Calculated properties

orthorhombic La-Pt-Al compound LaPt3Al2 (Cmcm, no. 63) by r2SCAN → electrons per atom (filled shells, La 5d) 1.9, band centre from the Fermi level (filled shells, La 5d) -2.88 eV, electrons per atom (filled shells, La 4f) 0.2, band centre from the Fermi level (filled shells, La 4f) -2.28 eV, electrons per atom (filled shells, Pt 5d) 9.1, band centre from the Fermi level (filled shells, Pt 5d) -3.52 eV
orthorhombic Ba-Pd-Bi compound BaPd2Bi (Pmmn, no. 59) by r2SCAN+rVV10 → electrons per atom (filled shells, Bi 6p) 3.9, band centre from the Fermi level (filled shells, Bi 6p) -2.98 eV